r²SCAN+rVV10 run on ordered Hg0.5Cd0.5Se (No. 156) finished: Bader partial charge averaged over Hg sites = 0.44 e, Bader partial charge averaged over Cd sites = 0.81 e, Bader partial charge averaged over Se sites = -0.63 e
r2SCAN meta-GGA run on ScMoRh6 (No. 123) finished: Bader partial charge averaged over Sc sites = 1.60 e, Bader partial charge averaged over Mo sites = 1.05 e, Bader partial charge averaged over Rh sites = -0.44 e
r²SCAN+U+rVV10 run on CsPb2MnCl8 (No. 2) finished: Bader partial charge averaged over Cs sites = 0.88 e, Bader partial charge averaged over Pb sites = 1.33 e, Bader partial charge averaged over Mn sites = 1.60 e, Bader partial charge averaged over Cl sites = -0.64 e
r2SCAN meta-GGA run on Ca3Y3MgS8 (No. 166) finished: Bader partial charge averaged over Ca sites = 1.49 e, Bader partial charge averaged over Y sites = 1.96 e, Bader partial charge averaged over Mg sites = 1.71 e, Bader partial charge averaged over S sites = -1.51 e
r2SCAN meta-GGA run on ZrRh (No. 62) finished: Bader partial charge averaged over Zr sites = 1.59 e, Bader partial charge averaged over Rh sites = -1.59 e
r2SCAN meta-GGA run on NbNiPd2 (No. 59) finished: Bader partial charge averaged over Nb sites = 1.44 e, Bader partial charge averaged over Ni sites = -0.25 e, Bader partial charge averaged over Pd sites = -0.59 e
r²SCAN+U run on MnO(SO4) (No. 2) finished: Bader partial charge averaged over Mn sites = 2.05 e, Bader partial charge averaged over S sites = 4.10 e, Bader partial charge averaged over O sites = -1.23 e
r2SCAN meta-GGA run on MnFeCuGe2 (No. 51) finished: Bader partial charge averaged over Mn sites = 0.43 e, Bader partial charge averaged over Fe sites = 0.18 e, Bader partial charge averaged over Cu sites = 0.00 e, Bader partial charge averaged over Ge sites = -0.30 e
r2SCAN meta-GGA run on Ca2Pt3CuGe4 (No. 115) finished: Bader partial charge averaged over Ca sites = 1.45 e, Bader partial charge averaged over Pt sites = -1.23 e, Bader partial charge averaged over Cu sites = -0.05 e, Bader partial charge averaged over Ge sites = 0.21 e
r²SCAN+rVV10 run on ordered Tl2Te0.5S0.5 (No. 15) finished: Bader partial charge averaged over Tl sites = 0.42 e, Bader partial charge averaged over Te sites = -0.73 e, Bader partial charge averaged over S sites = -0.96 e
r²SCAN+U run on Li4BiMnO6 (No. 5) finished: Bader partial charge averaged over Li sites = 0.91 e, Bader partial charge averaged over Bi sites = 2.53 e, Bader partial charge averaged over Mn sites = 1.80 e, Bader partial charge averaged over O sites = -1.33 e
r2SCAN meta-GGA run on Ti3Zn4 (No. 148) finished: Bader partial charge averaged over Ti sites = 1.09 e, Bader partial charge averaged over Zn sites = -0.82 e